First-principles data

r2SCAN+SOC gives a (010)-oriented Ca$_2$PtAu surface (Amm2, No. 38) (3.9 Å slab) (remark: doubtful) a density of states within about 0.2 eV of the Fermi level of 0.609 states/eV per atom.